Relaxed structures from a DFT study of interstitial Ta at the perfect 60° dislocation in Si (Fd-3m)

They can include metastable forms and reference structures, such as a clean host or a free molecule. Learned potentials proposed many of the starting structures, and made any amorphous part.

The defect in the dipole's cell (Si576Ta, charge -1, net moment 2 μB), relaxed in r2SCAN:
577
Lattice="18.2425 -18.9558 -1.0481 21.6862 18.9558 0.6063 0 0 15.3992" pbc="T T T"
Si 23.819 -0.398 -0.19
Si 25.959 0.449 -0.2
Si 17.605 -2.759 -0.061
Si 19.844 -16.199 0.011
Si 22.122 -15.395 0.023
Si 22.244 -5.924 0.049
Si 15.459 -3.598 0.007
Si 22.086 -3.559 -0.038
Si 24.294 -2.738 -0.02
Si 15.501 -15.438 0.067
Si 15.645 -13.086 0.135
Si 22.282 -13.029 0.071
Si 17.849 -12.252 0.089
Si 24.552 -12.264 0.111
Si 17.886 -9.893 0.107
Si 24.592 -9.871 0.107
Si 20.095 -9.085 0.082
Si 13.489 -6.837 0.144
Si 20.035 -6.723 0.05
Si 26.836 -6.646 0.119
Si 15.628 -5.951 0.087
Si 29.116 -3.307 0.132
Si 11.292 -3.18 0.14
Si 13.536 -9.155 0.175
Si 26.847 -9.071 0.166
Si 29.091 -5.759 0.185
Si 11.337 -9.887 0.342
Si 31.567 -2.637 0.335
Si 10.889 -0.932 0.329
Si 32.251 -0.327 0.442
Si 9.121 -6.142 0.481
Si 38.821 -0.429 0.517
Si 34.528 0.393 0.516
Si 6.907 -6.785 0.604
Si 9.139 -3.856 0.587
Si 34.968 2.728 0.729
Si 4.996 -2.742 0.759
Si 30.808 3.83 0.89
Si 33.029 6.763 0.879
Si 5.441 -0.406 0.97
Si 7.712 0.316 1.037
Si 1.161 0.417 0.977
Si 30.814 6.118 0.999
Si 29.063 0.904 1.139
Si 8.407 2.624 1.134
Si 28.595 9.864 1.142
Si 28.651 3.152 1.333
Si 10.841 3.295 1.342
Si 10.842 5.747 1.296
Si 26.442 6.811 1.336
Si 13.085 9.059 1.317
Si 26.397 9.13 1.307
Si 17.671 5.92 1.432
Si 24.295 5.939 1.392
Si 13.092 6.637 1.361
Si 19.885 6.711 1.43
Si 19.833 9.073 1.403
Si 15.338 9.867 1.375
Si 22.045 9.877 1.377
Si 22.091 12.235 1.399
Si 15.384 12.26 1.377
Si 17.66 13.022 1.416
Si 24.298 13.067 1.351
Si 24.469 15.418 1.426
Si 15.617 2.73 1.493
Si 22.308 2.75 1.538
Si 17.823 3.553 1.512
Si 24.458 3.588 1.469
Si 17.849 15.387 1.473
Si 20.13 16.188 1.482
Si 13.968 -0.455 1.673
Si 20.53 -0.408 1.722
Si 27.19 -0.29 1.744
Si 16.105 0.392 1.66
Si 22.71 0.407 1.727
Si 18.776 -15.398 1.946
Si 18.736 -3.568 1.875
Si 25.536 -3.496 1.933
Si 14.36 -2.807 1.925
Si 20.917 -2.758 1.861
Si 16.543 -16.242 1.97
Si 18.939 -13.039 2.002
Si 21.174 -12.234 1.996
Si 21.217 -9.868 2.005
Si 16.79 -9.101 2.036
Si 23.453 -9.076 2.021
Si 16.725 -6.747 2.011
Si 23.411 -6.697 1.983
Si 18.906 -5.928 1.965
Si 25.646 -5.88 2.02
Si 12.353 -3.91 2.046
Si 27.783 -2.607 1.987
Si 14.581 -12.269 2.068
Si 14.608 -9.931 2.095
Si 27.973 -9.917 2.11
Si 30.226 -6.617 2.138
Si 12.426 -6.193 2.122
Si 10.233 -9.167 2.305
Si 32.514 -5.875 2.251
Si 32.646 -3.492 2.294
Si 31.186 0.7 2.267
Si 10.221 -6.866 2.366
Si 34.998 -2.764 2.354
Si 35.523 -0.436 2.439
Si 8.126 -2.949 2.548
Si 37.79 0.378 2.456
Si 5.861 -5.962 2.552
Si 5.942 -3.635 2.649
Si 33.97 3.605 2.671
Si 10.844 -0.899 2.775
Si 31.764 2.927 2.76
Si 34.061 5.936 2.775
Si 2.206 -0.397 2.899
Si 4.485 0.414 2.937
Si 8.568 -0.665 2.956
Si 4.968 2.748 2.994
Si 29.721 6.817 2.977
Si 29.696 9.122 3.037
Si 7.307 3.473 3.059
Si 7.425 5.862 3.092
Si 27.556 6.035 3.242
Si 9.709 6.605 3.196
Si 11.959 9.907 3.22
Si 25.309 9.931 3.227
Si 12.148 2.627 3.321
Si 14.284 5.878 3.306
Si 16.515 6.698 3.346
Si 23.188 6.73 3.315
Si 16.475 9.078 3.312
Si 23.135 9.083 3.293
Si 18.715 9.861 3.327
Si 18.764 12.227 3.34
Si 25.341 12.259 3.26
Si 21.006 13.029 3.333
Si 25.559 2.802 3.409
Si 14.393 3.496 3.384
Si 21.171 3.559 3.442
Si 27.658 3.707 3.371
Si 21.004 5.917 3.36
Si 21.201 15.387 3.392
Si 23.438 16.224 3.372
Si 12.684 0.308 3.501
Si 18.986 2.754 3.458
Si 17.211 -0.42 3.626
Si 19.373 0.406 3.617
Si 23.92 -0.387 3.675
Si 26.088 0.494 3.671
Si 15.472 -3.603 3.848
Si 22.081 -3.554 3.802
Si 17.615 -2.765 3.788
Si 24.292 -2.74 3.815
Si 19.845 -16.196 3.858
Si 15.485 -15.437 3.902
Si 22.119 -15.388 3.869
Si 22.28 -13.024 3.919
Si 17.846 -12.254 3.935
Si 20.094 -9.086 3.927
Si 20.034 -6.721 3.893
Si 15.628 -5.958 3.94
Si 22.244 -5.921 3.89
Si 11.216 -3 3.857
Si 15.638 -13.083 3.972
Si 24.549 -12.261 3.957
Si 17.884 -9.894 3.953
Si 24.59 -9.87 3.954
Si 26.843 -9.072 4.013
Si 13.502 -6.878 4.048
Si 26.83 -6.648 3.969
Si 29.081 -5.76 4.032
Si 29.087 -3.312 3.974
Si 13.539 -9.188 4.053
Si 11.334 -9.912 4.197
Si 31.521 -2.639 4.221
Si 32.082 -0.306 4.216
Si 9.13 -6.097 4.319
Si 34.429 0.404 4.329
Si 6.917 -6.759 4.445
Si 9.132 -3.797 4.414
Si 38.832 -0.434 4.364
Si 5.02 -2.743 4.618
Si 34.942 2.73 4.563
Si 33.018 6.735 4.737
Si 1.149 0.423 4.815
Si 30.817 3.766 4.775
Si 5.543 -0.418 4.857
Si 30.805 6.068 4.865
Si 7.882 0.294 4.973
Si 8.439 2.63 4.992
Si 28.599 9.887 4.984
Si 10.848 5.752 5.149
Si 26.429 6.848 5.131
Si 26.394 9.16 5.128
Si 10.856 3.302 5.199
Si 24.294 5.946 5.234
Si 13.095 6.641 5.21
Si 13.084 9.065 5.165
Si 15.336 9.871 5.23
Si 22.046 9.877 5.226
Si 22.093 12.236 5.246
Si 15.378 12.265 5.238
Si 24.304 13.064 5.209
Si 15.607 2.728 5.341
Si 28.732 2.958 5.327
Si 24.443 3.595 5.318
Si 17.669 5.914 5.285
Si 19.884 6.707 5.282
Si 19.834 9.071 5.251
Si 17.657 13.019 5.269
Si 17.853 15.382 5.315
Si 24.483 15.418 5.275
Si 20.131 16.185 5.322
Si 22.297 2.756 5.379
Si 17.821 3.546 5.364
Si 13.836 -0.501 5.496
Si 20.537 -0.409 5.549
Si 16.002 0.379 5.495
Si 22.702 0.413 5.541
Si 18.734 -3.572 5.724
Si 20.91 -2.759 5.703
Si 27.236 -0.295 5.673
Si 16.532 -16.234 5.811
Si 18.771 -15.402 5.792
Si 21.17 -12.241 5.846
Si 23.39 -6.71 5.83
Si 18.913 -5.93 5.813
Si 12.284 -3.742 5.809
Si 25.479 -3.519 5.772
Si 14.368 -2.811 5.762
Si 27.701 -2.627 5.785
Si 18.933 -13.042 5.851
Si 14.599 -12.282 5.923
Si 21.209 -9.874 5.854
Si 16.795 -9.099 5.886
Si 23.444 -9.088 5.869
Si 16.733 -6.744 5.86
Si 12.379 -6.067 5.938
Si 25.621 -5.902 5.868
Si 14.625 -9.956 5.955
Si 27.968 -9.915 5.959
Si 30.214 -6.605 5.99
Si 10.237 -9.15 6.146
Si 32.502 -5.841 6.105
Si 10.214 -6.846 6.205
Si 32.671 -3.453 6.179
Si 35.018 -2.748 6.191
Si 35.5 -0.414 6.251
Si 37.782 0.385 6.283
Si 31.406 0.624 6.251
Si 5.877 -5.956 6.407
Si 8.182 -2.948 6.421
Si 29.119 0.851 6.413
Si 5.979 -3.625 6.512
Si 34.017 3.614 6.539
Si 31.829 2.918 6.642
Si 34.077 5.941 6.631
Si 2.188 -0.392 6.723
Si 4.447 0.425 6.743
Si 4.967 2.753 6.833
Si 29.71 6.841 6.815
Si 8.768 -0.723 6.914
Si 7.307 3.486 6.898
Si 7.422 5.87 6.936
Si 29.698 9.142 6.876
Si 9.709 6.611 7.043
Si 27.582 3.871 7.133
Si 27.507 6.157 7.057
Si 23.139 9.085 7.144
Si 11.955 9.915 7.065
Si 25.325 9.909 7.085
Si 25.357 12.247 7.114
Si 12.15 2.597 7.18
Si 25.551 2.805 7.243
Si 14.389 3.487 7.236
Si 14.28 5.874 7.157
Si 21.013 5.917 7.212
Si 16.512 6.695 7.197
Si 23.198 6.732 7.166
Si 16.476 9.077 7.161
Si 18.717 9.857 7.174
Si 18.767 12.221 7.186
Si 21.007 13.025 7.18
Si 21.214 15.382 7.223
Si 23.437 16.228 7.205
Si 18.991 2.752 7.309
Si 21.176 3.557 7.296
Si 17.211 -0.417 7.442
Si 12.747 0.281 7.425
Si 19.386 0.403 7.448
Si 23.805 -0.398 7.506
Si 25.939 0.463 7.495
Si 22.055 -3.562 7.648
Si 17.61 -2.76 7.634
Si 19.845 -16.201 7.706
Si 22.121 -15.402 7.719
Si 20.027 -6.725 7.746
Si 22.233 -5.927 7.741
Si 15.464 -3.598 7.705
Si 24.249 -2.743 7.659
Si 15.522 -15.421 7.769
Si 15.652 -13.075 7.835
Si 22.274 -13.039 7.769
Si 24.541 -12.281 7.81
Si 17.854 -12.247 7.787
Si 17.886 -9.891 7.805
Si 24.568 -9.896 7.806
Si 20.093 -9.086 7.779
Si 13.491 -6.838 7.844
Si 26.752 -6.706 7.831
Si 15.63 -5.952 7.785
Si 28.75 -3.433 7.785
Si 11.292 -3.18 7.841
Si 13.536 -9.157 7.874
Si 26.815 -9.108 7.864
Si 28.959 -5.829 7.855
Si 11.336 -9.889 8.041
Si 10.889 -0.932 8.029
Si 9.121 -6.142 8.181
Si 31.809 -2.574 8.205
Si 38.834 -0.423 8.205
Si 32.342 -0.278 8.194
Si 34.586 0.44 8.226
Si 6.906 -6.784 8.303
Si 9.137 -3.855 8.287
Si 34.995 2.76 8.435
Si 4.989 -2.741 8.454
Si 30.799 3.827 8.595
Si 33.025 6.76 8.579
Si 5.437 -0.406 8.666
Si 7.709 0.316 8.735
Si 1.17 0.416 8.668
Si 30.809 6.115 8.7
Si 8.405 2.625 8.831
Si 28.595 9.865 8.84
Si 29.062 0.868 8.856
Si 28.647 3.123 9.034
Si 10.841 3.295 9.04
Si 10.842 5.75 8.993
Si 26.441 6.81 9.033
Si 13.094 9.069 8.999
Si 26.396 9.13 9.006
Si 24.298 13.069 9.048
Si 17.673 5.917 9.132
Si 24.294 5.939 9.092
Si 13.092 6.64 9.057
Si 19.886 6.711 9.13
Si 19.834 9.073 9.1
Si 15.342 9.88 9.077
Si 22.045 9.878 9.075
Si 22.092 12.237 9.095
Si 15.379 12.279 9.07
Si 17.667 13.021 9.114
Si 17.913 15.381 9.129
Si 24.46 15.421 9.115
Si 15.618 2.729 9.193
Si 22.305 2.751 9.237
Si 17.826 3.551 9.212
Si 24.455 3.588 9.169
Si 20.173 16.19 9.159
Si 13.969 -0.456 9.373
Si 20.525 -0.41 9.421
Si 27.154 -0.295 9.423
Si 16.107 0.391 9.36
Si 22.702 0.408 9.426
Si 18.79 -15.394 9.647
Si 18.734 -3.568 9.577
Si 25.396 -3.537 9.627
Si 14.365 -2.808 9.625
Si 20.914 -2.759 9.563
Si 16.564 -16.227 9.672
Si 18.939 -13.037 9.702
Si 21.172 -12.24 9.697
Si 21.205 -9.876 9.705
Si 16.791 -9.099 9.736
Si 23.437 -9.094 9.721
Si 16.726 -6.746 9.711
Si 23.37 -6.718 9.685
Si 18.907 -5.928 9.666
Si 25.59 -5.911 9.725
Si 12.356 -3.91 9.745
Si 27.558 -2.643 9.674
Si 14.583 -12.265 9.768
Si 14.609 -9.929 9.795
Si 27.97 -9.909 9.808
Si 30.162 -6.599 9.847
Si 12.428 -6.193 9.822
Ta 30.215 -3.979 9.756
Si 32.555 -5.802 9.947
Si 10.233 -9.167 10.005
Si 32.98 -3.448 10.034
Si 31.195 0.709 9.978
Si 10.222 -6.866 10.066
Si 35.24 -2.742 10.065
Si 35.591 -0.396 10.143
Si 8.12 -2.948 10.247
Si 37.839 0.396 10.159
Si 5.859 -5.96 10.251
Si 5.934 -3.632 10.348
Si 33.973 3.613 10.375
Si 10.842 -0.898 10.474
Si 31.763 2.936 10.465
Si 34.062 5.942 10.476
Si 2.206 -0.395 10.599
Si 4.486 0.413 10.637
Si 8.565 -0.665 10.656
Si 4.967 2.748 10.694
Si 29.718 6.821 10.675
Si 29.694 9.125 10.735
Si 7.309 3.472 10.759
Si 7.425 5.863 10.792
Si 27.554 6.035 10.938
Si 9.715 6.608 10.896
Si 11.98 9.906 10.91
Si 25.308 9.934 10.925
Si 12.147 2.628 11.021
Si 14.284 5.883 11.004
Si 16.517 6.699 11.044
Si 23.189 6.729 11.017
Si 16.478 9.08 11.009
Si 23.134 9.083 10.994
Si 18.719 9.861 11.026
Si 18.771 12.228 11.037
Si 25.339 12.262 10.959
Si 21.011 13.03 11.032
Si 25.555 2.798 11.109
Si 14.393 3.499 11.082
Si 21.172 3.56 11.144
Si 27.653 3.707 11.063
Si 21.005 5.918 11.061
Si 21.21 15.387 11.091
Si 23.444 16.224 11.072
Si 12.684 0.308 11.2
Si 18.988 2.752 11.159
Si 17.212 -0.421 11.328
Si 19.375 0.404 11.32
Si 23.908 -0.39 11.373
Si 26.077 0.488 11.361
Si 22.059 -3.556 11.521
Si 17.619 -2.765 11.494
Si 24.261 -2.743 11.541
Si 19.848 -16.195 11.564
Si 15.499 -15.427 11.602
Si 22.12 -15.392 11.573
Si 22.276 -13.03 11.62
Si 17.85 -12.251 11.636
Si 20.093 -9.086 11.63
Si 20.028 -6.722 11.598
Si 15.63 -5.957 11.641
Si 22.235 -5.923 11.601
Si 15.475 -3.602 11.551
Si 11.214 -3 11.554
Si 15.643 -13.076 11.674
Si 24.543 -12.272 11.659
Si 17.884 -9.892 11.655
Si 24.575 -9.887 11.655
Si 26.824 -9.097 11.714
Si 13.504 -6.876 11.749
Si 26.772 -6.691 11.66
Si 28.809 -3.38 11.66
Si 13.541 -9.186 11.754
Si 28.992 -5.83 11.774
Si 31.69 -2.624 11.809
Si 11.335 -9.908 11.898
Si 32.145 -0.301 11.885
Si 9.13 -6.097 12.018
Si 34.464 0.429 12.025
Si 6.916 -6.757 12.145
Si 9.129 -3.797 12.111
Si 38.847 -0.428 12.078
Si 5.015 -2.743 12.322
Si 34.961 2.745 12.261
Si 33.02 6.74 12.438
Si 1.161 0.424 12.524
Si 30.814 3.784 12.472
Si 5.539 -0.418 12.56
Si 30.805 6.081 12.565
Si 7.88 0.294 12.674
Si 8.438 2.631 12.693
Si 28.598 9.889 12.684
Si 10.848 5.754 12.85
Si 26.428 6.85 12.828
Si 26.393 9.162 12.826
Si 10.856 3.303 12.899
Si 24.296 5.943 12.937
Si 13.095 6.645 12.907
Si 13.093 9.074 12.871
Si 15.342 9.88 12.922
Si 22.046 9.879 12.927
Si 22.094 12.239 12.949
Si 15.382 12.276 12.935
Si 24.304 13.065 12.911
Si 15.607 2.729 13.041
Si 28.728 2.977 13.02
Si 24.447 3.588 13.023
Si 17.67 5.914 12.983
Si 19.884 6.708 12.983
Si 19.833 9.073 12.953
Si 17.669 13.018 12.968
Si 24.476 15.42 12.984
Si 20.182 16.187 13.048
Si 22.298 2.756 13.081
Si 17.822 3.546 13.063
Si 17.93 15.372 13.065
Si 13.835 -0.5 13.196
Si 16.001 0.38 13.195
Si 22.705 0.412 13.244
Si 20.54 -0.41 13.255
Si 18.734 -3.572 13.436
Si 20.91 -2.759 13.424
Si 27.24 -0.29 13.358
Si 16.532 -16.235 13.514
Si 18.771 -15.401 13.497
Si 21.171 -12.239 13.549
Si 23.397 -6.704 13.537
Si 18.913 -5.93 13.52
Si 12.283 -3.741 13.507
Si 25.506 -3.511 13.485
Si 14.367 -2.81 13.462
Si 18.934 -13.042 13.553
Si 14.599 -12.282 13.624
Si 21.212 -9.872 13.557
Si 16.795 -9.098 13.588
Si 23.449 -9.084 13.573
Si 16.732 -6.744 13.563
Si 12.379 -6.066 13.637
Si 25.631 -5.894 13.576
Si 27.742 -2.61 13.592
Si 14.625 -9.956 13.656
Si 27.97 -9.915 13.66
Si 30.225 -6.621 13.689
Si 10.237 -9.147 13.846
Si 32.51 -5.861 13.797
Si 32.677 -3.478 13.795
Si 10.214 -6.844 13.905
Si 35.018 -2.756 13.899
Si 35.497 -0.419 13.95
Si 31.401 0.632 13.904
Si 37.779 0.384 13.992
Si 5.877 -5.957 14.108
Si 8.182 -2.948 14.121
Si 29.116 0.871 14.088
Si 5.979 -3.625 14.213
Si 34.017 3.614 14.234
Si 31.829 2.92 14.327
Si 34.078 5.942 14.331
Si 2.19 -0.391 14.435
Si 4.448 0.426 14.45
Si 4.968 2.753 14.538
Si 29.71 6.846 14.516
Si 8.768 -0.723 14.614
Si 7.308 3.486 14.602
Si 7.423 5.871 14.639
Si 29.698 9.146 14.577
Si 9.709 6.61 14.746
Si 27.581 3.883 14.83
Si 27.506 6.167 14.756
Si 23.139 9.085 14.844
Si 11.959 9.907 14.775
Si 25.325 9.908 14.785
Si 25.357 12.246 14.815
Si 12.149 2.597 14.88
Si 14.388 3.489 14.934
Si 14.279 5.876 14.856
Si 21.013 5.917 14.912
Si 16.512 6.696 14.893
Si 23.198 6.732 14.866
Si 16.475 9.077 14.858
Si 18.716 9.857 14.878
Si 18.768 12.221 14.891
Si 21.007 13.025 14.884
Si 23.44 16.229 14.925
Si 18.991 2.753 15.009
Si 25.561 2.798 14.95
Si 21.177 3.557 14.997
Si 21.218 15.381 14.96
Si 17.211 -0.415 15.143
Si 12.746 0.282 15.124
Si 19.387 0.405 15.15
